Q: What does RPBE give for a P interstitial defect in TiSi2 (Fddd, #70) (a < b < c axis setting) (remark: not checked against measurements; a host atom left its site as it relaxed)?
A: The formation energy relative to that of P's most stable site (extreme Ti-rich limit, where a native defect costs no energy) is 3.27 eV, the formation energy relative to that of P's most stable site (extreme Si-rich limit, where a native defect costs no energy) is 1.59 eV and the formation energy relative to that of P's most stable site (chemical potentials midway between their two extremes) is 2.43 eV.